With GFN1-xTB (tight binding), we obtain for copper a longitudinal acoustic velocity (polycrystalline average) of 3.576 km s⁻¹, a speed of sound (shear waves, polycrystal) of 1.552 km s⁻¹ and a θD from elastic constants of 216.8 K. In experiments on it, the longitudinal speed of sound is 4560 m/s, or 4.56 km/s, the transverse speed of sound is 2260 m/s (mean value) and the Debye temperature is 315 K (3-layer polytype, calorimetric, Debye curve matched to heat capacity at half of 3R).

Calculations on 3C-carborundum with rev-vdW-DF2 yield a longitudinal acoustic velocity (polycrystalline average) of 12.09 km s⁻¹, a speed of sound (shear waves, polycrystal) of 7.681 km s⁻¹ and a θD from elastic constants of 1150 K. In the lab, SiC (F-43m) shows a longitudinal speed of sound of 11.2 km/s (cubic) and a Debye temperature of 1200 K (3C, 300 K). In the lab, SiC (phase not stated) shows a transverse speed of sound of 7.27 km/s.

With AM05, we obtain for rock-salt SnS in Fm-3m a longitudinal acoustic velocity (polycrystalline average) of 4.462 km s⁻¹, a speed of sound (shear waves, polycrystal) of 2.524 km s⁻¹ and a θD from elastic constants of 290.9 K. When SnS (Pnma) is measured, the longitudinal speed of sound is 3715 m/s (ultrasonic pulse echo) and the transverse speed of sound is 1701 m/s, or 1.701 km/s (ultrasonic pulse echo). When SnS (phase not stated) is measured, the Debye temperature is 270 K (80 K).

With SevenNet-0 (machine-learned potential), we obtain for B2 ScCd in Pm-3m a longitudinal acoustic velocity (polycrystalline average) of 3.711 km s⁻¹, a speed of sound (shear waves, polycrystal) of 1.478 km s⁻¹ and a θD from elastic constants of 177.2 K.

With MACE-MPA-0 (machine-learned potential), we obtain for copper monochloride in F-43m, cubic (on the lattice of CuBr) a longitudinal acoustic velocity (polycrystalline average) of 3.249 km s⁻¹, a speed of sound (shear waves, polycrystal) of 1.791 km s⁻¹ and a θD from elastic constants of 206.8 K. Experimentally, unstrained CuCl (sphalerite, F-43m) has a Debye temperature of 240 K (300 K). Experimentally, unstrained CuCl (zincblende, F-43m) has a longitudinal speed of sound of 3.512 km/s (Hill average from single-crystal stiffnesses, ultrasonic pulse) and a transverse speed of sound of 1.456 km/s (Hill average from single-crystal stiffnesses, ultrasonic pulse).

With SevenNet-0 (machine-learned potential), we obtain for caesium cadmium triiodide in Pm-3m, cubic a longitudinal acoustic velocity (polycrystalline average) of 2.590 km s⁻¹, a speed of sound (shear waves, polycrystal) of 1.336 km s⁻¹ and a θD from elastic constants of 126.1 K.

With MACE-MPA-0 (machine-learned potential), we obtain for Ge2Ta2O7 in Fd-3m, cubic a longitudinal acoustic velocity (polycrystalline average) of 5.984 km s⁻¹, a speed of sound (shear waves, polycrystal) of 3.355 km s⁻¹ and a θD from elastic constants of 470.3 K.